At the r2SCAN level, Ca2Mg2OF6 in No. 227 shows a formation energy of -3.84 eV/atom.
At the r²SCAN+rVV10 level, GeMo2O7 in Pnma shows a formation energy of -2.00 eV/atom.
According to r2SCAN, Mg2IrO4 in No. 65 has a formation energy of -1.99 eV/atom.
According to r²SCAN+rVV10, RuSbTe4 in No. 10 (spin-unpolarized) has a formation energy of -0.21 eV/atom.
At the r2SCAN level, Ca2Lu3Co5C5 in No. 77 shows a formation energy of -0.20 eV/atom.
At the r²SCAN+rVV10 level, bcc Bi (spin-unpolarized) shows a formation energy of 0.19 eV/atom.
At the r²SCAN+U level, SrBiCoSbO6 in No. 61 shows a formation energy of -1.91 eV/atom.
At the r²SCAN+U level, VO2 in No. 63 shows a formation energy of -2.44 eV/atom. In the lab, V2O4 (alpha, P21/c) shows a formation enthalpy of -1427.2 kJ/mol (298 K).
According to r2SCAN, SrP2Se6 in P21 has a formation energy of -0.60 eV/atom.
According to r²SCAN+rVV10, FeSnSe3 in Cccm has a formation energy of -0.34 eV/atom.
At the r²SCAN+U level, Ba2TiF6 in No. 4 shows a formation energy of -3.87 eV/atom.
At the r2SCAN level, Ba2Ir2S5 in No. 13 shows a formation energy of -1.20 eV/atom.
At the r2SCAN level, V16Zn3Sn5 in No. 123 shows a formation energy of -0.07 eV/atom.
According to HSE06+D3, BN in No. 186 has a formation energy of -1.37 eV/atom. In the lab, BN (hexagonal (graphite-like), P63/mmc) shows a formation enthalpy of -254 kJ/mol, or -1.32 eV/atom.
According to r2SCAN, NiZrWN4 in No. 13 has a formation energy of -0.54 eV/atom.
At the r²SCAN+rVV10 level, Y4Zr4O5N4I6 in Immm shows a formation energy of -2.53 eV/atom.
According to r²SCAN+rVV10, InSbO4 in P21/c has a formation energy of -1.79 eV/atom.
According to r2SCAN, NiMnTi2N4 in No. 59 has a formation energy of -1.03 eV/atom.
At the r2SCAN level, ZnZrN in No. 139 shows a formation energy of -0.96 eV/atom.
According to r2SCAN, LiAg2VO4 in No. 9 has a formation energy of -1.67 eV/atom.
At the rev-vdW-DF2 level, Bi2Sb2Te3 in No. 166 shows a formation energy of -0.15 eV/atom.
At the r2SCAN level, Zr3N4 in No. 12 (spin-unpolarized) shows a formation energy of -1.79 eV/atom.
At the r2SCAN level, Rh2TaSn in No. 139 shows a formation energy of -0.48 eV/atom.
At the r²SCAN+rVV10 level, Sb2B4O8(C2O4) in P-1 shows a formation energy of -1.89 eV/atom.